Task: estimate the r2SCAN result for Os2Al3 [#139] (remark: not checked against measurements).
Answer: bulk ballistic conductance per area at 300 K (along [110]) 0.558 ×10¹⁵ S/m²

Task: estimate the PBEsol + non-self-consistent spin-orbit coupling on rescaled r²SCAN geometries result for Al3Ir [P63/mmc] (remark: not checked against measurements).
Answer: bulk ballistic conductance per area at 300 K (along [0001]) 0.379 ×10¹⁵ S/m²

Task: estimate the RPBE on rescaled r²SCAN geometries result for Ru2Al3 [#139] (remark: not checked against measurements).
Answer: bulk ballistic conductance per area at 300 K (along [1-1-1]) 0.322 ×10¹⁵ S/m²

Task: estimate the PBEsol + non-self-consistent spin-orbit coupling on rescaled r²SCAN geometries result for Pt2Si [I4/mmm] (remark: not checked against measurements).
Answer: bulk ballistic conductance per area at 300 K (along [1-10]) 0.515 ×10¹⁵ S/m²